Calculations on interstitial C near the interface of SiO2 on 4H-SiC(11-20) (0.7 Å into the amorphous SiO2 from interface 2, bonded to 1 C + 1 O at charge +2, bonded to 1 O + 2 Si at charge -2) with TASK (remark: one site in one model; includes a wider rearrangement of the stack; the same calculation in HSE06 missed its lab check) yield an effective correlation energy U_eff at charge state +1 of -1.21 eV and an effective correlation energy U_eff at charge state 0 of 3.06 eV.